DFT results

formula & case & functional & remark & peak total electron-impact ionization cross section [Å²] & electron energy at the peak of the ionization cross section [eV] \\
\hline
gaseous Cu(OH)(dmap) & name: (1-dimethylamino-2-propoxo)(hydroxo)copper & binary-encounter-Bethe (BEB) theory on Hartree-Fock orbitals with an ωB97M-V threshold & not checked against measurements; Hartree-Fock's electronic state may differ from DFT's & 19.8 & 89 \\
gaseous Zn(CF3)2 & name: bis(trifluoromethyl)zinc & binary-encounter-Bethe (BEB) theory on Hartree-Fock orbitals with an ωB97M-V threshold & not checked against measurements & 10.8 & 126 \\
gaseous SiMe4 & name: tetramethylsilane & binary-encounter-Bethe (BEB) theory on Hartree-Fock orbitals with an ωB97M-V threshold & not checked against measurements & 15.5 & 70 \\
gaseous AlH2(AsH3) & name: (arsine)dihydridoaluminium & binary-encounter-Bethe (BEB) theory on Hartree-Fock orbitals with an ωB97M-V threshold & not checked against measurements & 9.89 & 52 \\